First-principles data

SevenNet-l3i5 (machine-learned potential) run on Sr₃NbZr₂O₉ (P4/mmm, tetragonal) (remark: without LO-TO splitting) finished: highest Γ-point phonon frequency = 681 cm⁻¹